Simulation summary

| compound | symmetry | system | method | remark | highest-frequency Γ mode without LO–TO splitting [cm⁻¹] |
|---|---|---|---|---|---|
| RbH2I | Pmmn | - | PET-MAD-S 1.6+D3(BJ) (machine-learned potential) | without LO-TO splitting | 4460 |
| intermetallic ZrTaAg8 | C2/m | - | DFT-r2SCAN | without LO-TO splitting | 197 |
| PdCu4Mg3Zn | Fmm2 | - | PET-MAD-S 1.6 (machine-learned potential) | without LO-TO splitting | 363 |
| SrBi4O6Br2 | I4/mmm | - | rVV10 | without LO-TO splitting | 448 |
| intermetallic Sr3Ga | P4/mmm | - | DFT (LDA) | without LO-TO splitting | 126 |
| scandium titanium oxide Sc2Ti2O7 | Fd-3m | - | SevenNet-l3i5 (machine-learned potential) | without LO-TO splitting | 782 |
| beryllium mercury zinc selenide BeHgZn3Se5 | Imm2 | - | DFT-PBEsol | without LO-TO splitting | 492 |
| C4H12Br4CuN2 | C2/c | at 6 GPa | r2SCAN+D3(BJ) | without LO-TO splitting | 3265 |
| lead tin magnesium sulfide PbSn2MgS4 | P2/m | - | PET-OMAD-S (machine-learned potential) | without LO-TO splitting | 267 |
| Cr3NbV2N6 | P3m1 | - | PET-OMat-S (machine-learned potential) | without LO-TO splitting | 589 |
| scandium silver germanide ScAgGe2 | P4/nmm | - | DFT-PBEsol | without LO-TO splitting | 236 |
| V3WCN2 | Imm2 | - | PET-OMAD-S (machine-learned potential) | without LO-TO splitting | 729 |